Computed values

At the r2SCAN on r2SCAN+rVV10 geometries level, a slab model of the orthorhombic Pca21 HfO₂ (100) surface (free-standing, 6 cation layers) (polar axis c, 1×2 cell, bare, doped with 2 Y for Hf and 1 O vacancy per 51 Å² cell, dopants in the outermost cation layer) (remark: not checked against measurements; the doped film is only metastable) shows an energy to dissolve bixbyite Y₂O₃ in the host and precipitate monoclinic HfO₂ of 0.157 eV per Y and a ΔE_vac(doped) − ΔE_vac(undoped) with ΔE_vac taken as dopant-side face minus far face of -1.20 eV.